[rev-vdW-DF2] Cl adsorbed on Co/Si-terminated CoSi(100), 1.3 Cl atoms/nm², most stable site: height h of Cl above the top atoms of the bare surface = 1.99 Å, shortest Cl–Si distance = 2.24 Å, shortest Cl–Co distance = 2.38 Å, Bader charge of the chlorine atom = -0.64 e
[rev-vdW-DF2] atomic Cl on the Cu(100) surface, 1.7 Cl atoms/nm², most stable site: height h of Cl above the top atoms of the bare surface = 1.69 Å, shortest Cl–Cu distance = 2.47 Å, Bader charge of the chlorine atom = -0.52 e